SnPtSSe3 (P3m1) (+2.25% [0001]/[11-20] shear strain) was studied in r2SCAN+D3(BJ), where its nearest-neighbor distance averaged over all atoms equals 2.569 Å, its shortest Pt–neighbor distance in the first coordination shell equals 2.441 Å and its maximum distance from Pt to its first-shell neighbors equals 2.502 Å.
Within rev-vdW-DF2, α-N (Pa-3) (+0.75% [001]/[110] shear strain) is found to have a nearest-neighbor distance averaged over all atoms of 1.111 Å, a shortest N–neighbor distance in the first coordination shell of 1.111 Å and a maximum distance from N to its first-shell neighbors of 1.111 Å.
Within HSE06, ZrTiNi2Si2 (R3m) (in the unit cell of ZrTiPt2Si2) is found to have a nearest-neighbor distance averaged over all atoms of 2.505 Å and a ⟨d⟩ from the Ni site to its 8 NNs of 2.585 Å.
Within HSE06, MgCd3Te4 (I-42m) (+1.5% equibiaxial strain in (110), other strain components zero) is found to have a nearest-neighbor distance averaged over all atoms of 2.840 Å, a shortest Cd–neighbor distance in the first coordination shell of 2.865 Å and a maximum distance from Cd to its first-shell neighbors of 2.875 Å.
Pd6Cd (R-3) (in the unit cell of Pd6In) was studied in r2SCAN, where its nearest-neighbor distance averaged over all atoms equals 2.684 Å and its ⟨d⟩ from the Cd site to its 8 NNs equals 2.775 Å.
Pd6CuAuIn2 (P-1) (+1.6% equibiaxial strain in (001), other strain components zero) was studied in r2SCAN, where its nearest-neighbor distance averaged over all atoms equals 2.726 Å, its shortest Cu–neighbor distance in the first coordination shell equals 2.678 Å and its maximum distance from Cu to its first-shell neighbors equals 3.087 Å.
Within r2SCAN, nine-layer rhombohedral BaRuO3 (+2% equibiaxial strain in (0001), other strain components zero) is found to have a nearest-neighbor distance averaged over all atoms of 2.191 Å, a shortest Ru–neighbor distance in the first coordination shell of 1.999 Å and a maximum distance from Ru to its first-shell neighbors of 2.011 Å.
rock-salt PbTe (Fm-3m) (+1.2% [110]/[001] shear strain) was studied in HSE06, where its nearest-neighbor distance averaged over all atoms equals 3.259 Å, its shortest Pb–neighbor distance in the first coordination shell equals 3.259 Å and its maximum distance from Pb to its first-shell neighbors equals 3.259 Å.